{"formula": "Ti8O13", "sg": "R-3", "xc": "r²SCAN", "electronic permittivity by r2SCAN": 23.55}
{"formula": "Sr3Al2As4 (strontium aluminum arsenide)", "sg": "C2/c, No. 15", "xc": "r²SCAN", "electronic permittivity by r2SCAN": 8.02}
{"formula": "silver gallium telluride (AgGaTe2)", "sg": "I-42d, No. 122", "xc": "r²SCAN", "electronic permittivity by r2SCAN": 9.84, "measured": "electronic permittivity 11.86 (in the basal plane, 300 K)"}
{"formula": "MgHgTe2", "sg": "R3m", "xc": "r²SCAN", "electronic permittivity by r2SCAN": 8.44}
{"formula": "silicon monoselenide (SiSe)", "sg": "Pmna, No. 53", "xc": "r²SCAN", "electronic permittivity by r2SCAN": 5.76}
{"formula": "K3AlO3", "sg": "C2/m", "xc": "r²SCAN", "electronic permittivity by r2SCAN": 2.60}
{"formula": "monoclinic indium tantalate", "xc": "r²SCAN", "electronic permittivity by r2SCAN": 4.49}
{"formula": "silicon disulfide (SiS2)", "sg": "P4_2/nmc, No. 137", "xc": "r²SCAN", "electronic permittivity by r2SCAN": 4.87}
{"formula": "BaLa2O4", "sg": "Pnma", "xc": "r²SCAN", "electronic permittivity by r2SCAN": 4.22}
{"formula": "Ba2S3 (barium sulfide)", "sg": "I4_1md, No. 109", "xc": "r²SCAN", "electronic permittivity by r2SCAN": 4.81}
{"formula": "Mg4CdSe5", "sg": "R3m", "xc": "r²SCAN", "electronic permittivity by r2SCAN": 4.61}
{"formula": "Rb3AlO3 (rubidium aluminum oxide)", "sg": "C2/m, No. 12", "xc": "r²SCAN", "electronic permittivity by r2SCAN": 2.77}
{"formula": "NbSb3O7", "sg": "P-1, No. 2", "xc": "r²SCAN", "electronic permittivity by r2SCAN": 4.68}
{"formula": "YTiNbO6 (yttrium titanium niobium oxide)", "sg": "P2_1/c, No. 14", "xc": "r²SCAN", "electronic permittivity by r2SCAN": 4.95}
{"formula": "Al2Si4O10(O2)", "sg": "P-1, No. 2", "xc": "r²SCAN", "electronic permittivity by r2SCAN": 2.41}
{"formula": "Tl2Te3O7", "sg": "P-1, No. 2", "xc": "r²SCAN", "electronic permittivity by r2SCAN": 4.70}
{"formula": "Cu3SbS3", "sg": "P212121", "xc": "r²SCAN", "electronic permittivity by r2SCAN": 9.29}
{"formula": "BeCN2", "sg": "I-4m2, No. 119", "xc": "r²SCAN", "electronic permittivity by r2SCAN": 3.51}
{"formula": "LuAP perovskite", "xc": "r²SCAN", "electronic permittivity by r2SCAN": 3.82}
{"formula": "Ca3GaN3", "sg": "P63/m", "xc": "r²SCAN", "electronic permittivity by r2SCAN": 5.83}
{"formula": "HgCd3Se4", "sg": "P-43m", "xc": "r²SCAN", "electronic permittivity by r2SCAN": 7.79}
{"formula": "CuMg2InS4 (copper magnesium indium sulfide)", "sg": "I-42m, No. 121", "xc": "r²SCAN", "electronic permittivity by r2SCAN": 5.42}
{"formula": "LiSrSb (lithium strontium antimonide)", "sg": "Pnma, No. 62", "xc": "r²SCAN", "electronic permittivity by r2SCAN": 8.51}
{"formula": "AgCuZnSiTe4", "sg": "I-4, No. 82", "xc": "r²SCAN", "electronic permittivity by r2SCAN": 10.01}